First-principles data

sulvanite-type Cu3TaTe4 was studied in r2SCAN, where its V/N equals 26.5 Å3/atom.
Within LDA, stannite Cu2GeTe4Zn is found to have a V/N of 25.6 Å3/atom.
Within SevenNet-0 (machine-learned potential), CoFe2Ni (No. 25) is found to have a G_H of 48.62 GPa, a Young's modulus (Voigt–Reuss–Hill average) of 131.9 GPa, a ν (Hill average) of 0.356, a longitudinal sound speed in the polycrystalline material of 5.097 km s⁻¹, a v_t (polycrystal) of 2.408 km s⁻¹ and a Debye temperature from elastic wave velocities of 358.9 K.
Within PET-OMAD-S (machine-learned potential), Ge3N8Si3 (No. 146) (-3.6% biaxial strain in the (0001) plane) is found to have a V/N of 9.9 Å3/atom.